Simulation summary

compound	space group	method	volume [Å³ per atom]
BaPb₂Te₃	P-3m1, trigonal	r2SCAN	37.9
ordered Sn₀.₂Si₀.₄Ge₀.₄	Cm, monoclinic	HSE12s	23.7